Simulation summary

1. Gd2VO4(AsO4) [#119]: r2SCAN DOS effective mass md* of the conduction band 1.5 m0, NC (300 K) 4.8e+19 per cm³, gap to the next-higher conduction band in the same spin channel 0.22 eV, opposite-spin CB edge relative to the overall CB minimum 0.07 eV, mh 4.1 m0, hole DOS effective mass 7.8 m0
2. HfFeRuSn [F-43m]: r2SCAN mean Bader charge on hafnium atoms 1.52 e, mean Bader charge on iron atoms -0.41 e, mean Bader charge on ruthenium atoms -1.25 e, mean Bader charge on tin atoms 0.14 e
3. K2SbB3O8 [#14]: r2SCAN electron effective mass along a direction 17° from [100] 0.63 m0, electron effective mass along b 0.77 m0, conduction-band effective mass at 17° from the normal to the (001) plane 0.86 m0
4. Hf2Co [#62]: r2SCAN V/N 17.9 A^3/atom
5. Ti6RhZn5 [#71]: r2SCAN average Bader volume of Ti 11.5 Å^3, average Bader volume of Rh 23.2 Å^3, average Bader volume of Zn 18.1 Å^3
6. Rh7B3 [P63mc]: r2SCAN interband contribution to ε2 at 0.5 eV 162, interband contribution to ε2 at 0.75 eV 92, interband contribution to ε2 at 1 eV 57, interband contribution to ε2 at 1.25 eV 44, interband contribution to ε2 at 1.5 eV 35, interband contribution to ε2 at 2 eV 22
7. Sc3PtAuIn3 [P-6]: r2SCAN N(EF) including spin-orbit coupling 0.52 per eV per atom
8. Ag2Cr3NbS8 [#10]: r2SCAN antiferromagnetic ordering temperature 97 K, magnetic ordering temperature in the mean-field approximation 142 K, Curie-Weiss temperature θCW 27 K, total magnon bandwidth W_mag 35 meV, fastest spin-wave speed 7.8 km s⁻¹, minimum spin-wave velocity 3.1 km s⁻¹